Calculated properties

K2SiN2 in Ibam, temperature: 300 by Boltzmann equation in r2SCAN => orientationally averaged κ_lat at 300 K from r2SCAN 6.91 W/mK, r2SCAN BTE phonon thermal conductivity κ_ph in the direction of poorest heat conduction at 300 K 1.24 W/mK, anisotropy factor κ_lat(max)/κ_lat(min) at T = 300 K from the BTE with the r2SCAN meta-GGA 14.48, mean relative spectral width of the phonon modes at 300 K from Boltzmann transport theory at the r²SCAN level 3.30 %, ratio of coherence conductivity κ_c to total lattice thermal conductivity κ_L at 300 K (BTE with the r2SCAN functional) 4.43 %
B4GeO14SiSr4 in P-4 by G0W0 with spin-orbit coupling => computed electronic band gap 7.63 eV
TcW (210) surface in P42/mmc by r²SCAN => surface energy per unit area 3.12 J/m²
DyAlB4 in Pbam by r²SCAN => G 163 GPa, elastic modulus 378 GPa